Simulation summary

According to r²SCAN, IrNi6Rh (No. 187) has a PDOS(E_F) of nickel 3d orbitals per eV per atom of Ni of 1.37, a PDOS(E_F) of rhodium 4d orbitals per eV per atom of Rh of 1.04 and a PDOS(E_F) of iridium 5d orbitals per eV per atom of Ir of 0.89.

According to r²SCAN, Mg5Au2 (C2/c) has a PDOS(E_F) of gold 5d orbitals per eV per atom of Au of 0.029.

According to r²SCAN, ReRuTa3 (No. 123) has a PDOS(E_F) of tantalum 5d orbitals per eV per atom of Ta of 0.54, a PDOS(E_F) of rhenium 5d orbitals per eV per atom of Re of 0.22 and a PDOS(E_F) of ruthenium 4d orbitals per eV per atom of Ru of 0.64.

At the r²SCAN level, Al8Fe4Sc (No. 139) shows a PDOS(E_F) of scandium 3d orbitals per eV per atom of Sc of 0.63, a PDOS(E_F) of iron 3d orbitals per eV per atom of Fe of 0.79 and a PDOS(E_F) of aluminum 3p orbitals per eV per atom of Al of 0.18.

According to r²SCAN, Cu2SY8 (No. 12) has a PDOS(E_F) of yttrium 4d orbitals per eV per atom of Y of 0.81, a PDOS(E_F) of copper 3d orbitals per eV per atom of Cu of 0.078 and a PDOS(E_F) of sulfur 3p orbitals per eV per atom of S of 0.033.

According to r2SCAN+rVV10, Ag2Cl9K3Pd (No. 164) has a PDOS(E_F) of silver 4d orbitals per eV per atom of Ag of 0.30, a PDOS(E_F) of palladium 4d orbitals per eV per atom of Pd of 0.38 and a PDOS(E_F) of chlorine 3p orbitals per eV per atom of Cl of 0.15.

According to r²SCAN, GeMn4Se8 (No. 166) has a PDOS(E_F) of manganese 3d orbitals per eV per atom of Mn of 0.32, a PDOS(E_F) of germanium 4s orbitals per eV per atom of Ge of 0.15, a PDOS(E_F) of germanium 4p orbitals per eV per atom of Ge of 0.13 and a PDOS(E_F) of selenium 4p orbitals per eV per atom of Se of 0.39.

According to r²SCAN, V5WSi2 (P-4m2) has a PDOS(E_F) of vanadium 3d orbitals per eV per atom of V of 1.48, a PDOS(E_F) of tungsten 5d orbitals per eV per atom of W of 0.55 and a PDOS(E_F) of silicon 3p orbitals per eV per atom of Si of 0.15.

At the r²SCAN level, Sc5Bi (Cmmm) shows a PDOS(E_F) of scandium 3d orbitals per eV per atom of Sc of 0.92, a PDOS(E_F) of bismuth 6s orbitals per eV per atom of Bi of 0.005 and a PDOS(E_F) of bismuth 6p orbitals per eV per atom of Bi of 0.094.

According to r²SCAN, Ca3Cu2Zn (No. 123) has a PDOS(E_F) of calcium 3d orbitals per eV per atom of Ca of 0.82, a PDOS(E_F) of copper 3d orbitals per eV per atom of Cu of 0.069 and a PDOS(E_F) of zinc 3d orbitals per eV per atom of Zn of 0.007.

According to r2SCAN+rVV10, AsCu3Te4 (No. 31) has a PDOS(E_F) of copper 3d orbitals per eV per atom of Cu of 0.21, a PDOS(E_F) of arsenic 4s orbitals per eV per atom of As of 0.21, a PDOS(E_F) of arsenic 4p orbitals per eV per atom of As of 0.085, a PDOS(E_F) of tellurium 5s orbitals per eV per atom of Te of 0.011 and a PDOS(E_F) of tellurium 5p orbitals per eV per atom of Te of 0.51.

At the r²SCAN level, Cu2NiY6 (No. 71) shows a PDOS(E_F) of yttrium 4d orbitals per eV per atom of Y of 0.92, a PDOS(E_F) of nickel 3d orbitals per eV per atom of Ni of 0.41 and a PDOS(E_F) of copper 3d orbitals per eV per atom of Cu of 0.089.

At the r²SCAN level, BaIn5Pt (No. 123) shows a PDOS(E_F) of barium 5d orbitals per eV per atom of Ba of 0.38, a PDOS(E_F) of platinum 5d orbitals per eV per atom of Pt of 0.18, a PDOS(E_F) of indium 5s orbitals per eV per atom of In of 0.068 and a PDOS(E_F) of indium 5p orbitals per eV per atom of In of 0.29.

According to r²SCAN, GaGe4Ni15 (No. 123) has a PDOS(E_F) of nickel 3d orbitals per eV per atom of Ni of 0.67, a PDOS(E_F) of gallium 4s orbitals per eV per atom of Ga of 0.009, a PDOS(E_F) of gallium 4p orbitals per eV per atom of Ga of 0.047, a PDOS(E_F) of germanium 4s orbitals per eV per atom of Ge of 0.002 and a PDOS(E_F) of germanium 4p orbitals per eV per atom of Ge of 0.063.

According to r²SCAN, IrRh4 (No. 87) has a PDOS(E_F) of rhodium 4d orbitals per eV per atom of Rh of 1.19 and a PDOS(E_F) of iridium 5d orbitals per eV per atom of Ir of 0.93.

At the r²SCAN level, Al3MgSc5 (No. 193) shows a PDOS(E_F) of scandium 3d orbitals per eV per atom of Sc of 1.05 and a PDOS(E_F) of aluminum 3p orbitals per eV per atom of Al of 0.17.

According to r²SCAN, Fe4SbZr (No. 216) has a PDOS(E_F) of zirconium 4d orbitals per eV per atom of Zr of 0.13, a PDOS(E_F) of iron 3d orbitals per eV per atom of Fe of 0.25, a PDOS(E_F) of antimony 5s orbitals per eV per atom of Sb of 0.001 and a PDOS(E_F) of antimony 5p orbitals per eV per atom of Sb of 0.013.

At the r²SCAN level, MgPd4Pt4 (No. 139) shows a PDOS(E_F) of palladium 4d orbitals per eV per atom of Pd of 1.00 and a PDOS(E_F) of platinum 5d orbitals per eV per atom of Pt of 1.20.

At the r²SCAN level, AgBaIn2Sn (No. 44) shows a PDOS(E_F) of barium 5d orbitals per eV per atom of Ba of 0.33, a PDOS(E_F) of silver 4d orbitals per eV per atom of Ag of 0.046, a PDOS(E_F) of indium 5s orbitals per eV per atom of In of 0.048, a PDOS(E_F) of indium 5p orbitals per eV per atom of In of 0.25, a PDOS(E_F) of tin 5s orbitals per eV per atom of Sn of 0.026 and a PDOS(E_F) of tin 5p orbitals per eV per atom of Sn of 0.29.

According to r²SCAN, InMg3Sn (No. 11) has a PDOS(E_F) of indium 5s orbitals per eV per atom of In of 0.11, a PDOS(E_F) of indium 5p orbitals per eV per atom of In of 0.43, a PDOS(E_F) of tin 5s orbitals per eV per atom of Sn of 0.085 and a PDOS(E_F) of tin 5p orbitals per eV per atom of Sn of 0.48.

At the r²SCAN level, Au5CdLi6 (No. 71) shows a PDOS(E_F) of gold 5d orbitals per eV per atom of Au of 0.041 and a PDOS(E_F) of cadmium 4d orbitals per eV per atom of Cd of 0.005.

According to r²SCAN, C2GaHf4P (No. 187) has a PDOS(E_F) of hafnium 5d orbitals per eV per atom of Hf of 0.48, a PDOS(E_F) of gallium 4s orbitals per eV per atom of Ga of 0.019, a PDOS(E_F) of gallium 4p orbitals per eV per atom of Ga of 0.18, a PDOS(E_F) of carbon 2p orbitals per eV per atom of C of 0.058 and a PDOS(E_F) of phosphorus 3p orbitals per eV per atom of P of 0.16.

At the r²SCAN level, BaGaIn2Sn (No. 44) shows a PDOS(E_F) of barium 5d orbitals per eV per atom of Ba of 0.19, a PDOS(E_F) of indium 5s orbitals per eV per atom of In of 0.064, a PDOS(E_F) of indium 5p orbitals per eV per atom of In of 0.18, a PDOS(E_F) of gallium 4s orbitals per eV per atom of Ga of 0.11, a PDOS(E_F) of gallium 4p orbitals per eV per atom of Ga of 0.27 and a PDOS(E_F) of tin 5s orbitals per eV per atom of Sn of 0.029.

According to r²SCAN, AgCu2Sc2 (No. 127) has a PDOS(E_F) of scandium 3d orbitals per eV per atom of Sc of 1.16, a PDOS(E_F) of copper 3d orbitals per eV per atom of Cu of 0.077 and a PDOS(E_F) of silver 4d orbitals per eV per atom of Ag of 0.040.